First-principles data

Task: estimate the r²SCAN+rVV10 result for the reaction Te-O + H2O → Te-OH + H-O of one molecule with one Te-O bond in amorphous TeO2 (at one 2.02 Å bond picked as typical, with the attacked Te bonded to 4 O, and the leaving O to 2 Te at an angle of 119° to the bond) (remark: a learned potential made the glass).
Answer: zero-point correction to the energy of the molecule beside the bond before it reacts (relative to the free gas and the empty glass) 0.09 eV

Q: What does r²SCAN+rVV10 give for the reaction Si-O + CH3OH → Si-OCH3 + H-O of one molecule with one Si-O bond in amorphous-phase HfSiO₄ (at one 1.59 Å bond picked for a low product, with the attacked Si bonded to 4 O, and the leaving O to 1 Si and 1 Hf at an angle of 103° to the bond) (remark: a learned potential made the glass; other bonds change too)?
A: The zero-point correction to the energy of the molecule beside the bond before it reacts (relative to the free gas and the empty glass) is 0.16 eV and the zero-point correction to the reaction energy (from the free gas and the empty glass) is 0.09 eV.

Q: What does r²SCAN+rVV10 give for the reaction Si-N + H2S → Si-SH + H-N of one molecule with one Si-N bond in amorphous-phase Si₂N₂O (at one 1.69 Å bond picked as typical, with the attacked Si bonded to 3 N and 1 O, and the leaving N to 3 Si at angles of 121° and 139° to the bond) (remark: a learned potential made the glass; other bonds change too)?
A: The zero-point correction to the energy of the molecule beside the bond before it reacts (relative to the free gas and the empty glass) is 0.15 eV.

Q: What does r²SCAN+rVV10 give for the reaction S-S + CH3OH → S-OCH3 + H-S of one molecule with one S-S bond in amorphous GeS2 (at one 2.06 Å bond picked for a low transition state, with the attacked S bonded to 1 S and 1 Ge, and the leaving S to 1 S and 1 Ge at an angle of 100° to the bond) (remark: a learned potential made the glass)?
A: The zero-point correction to the energy of the molecule beside the bond before it reacts (relative to the free gas and the empty glass) is 0.03 eV.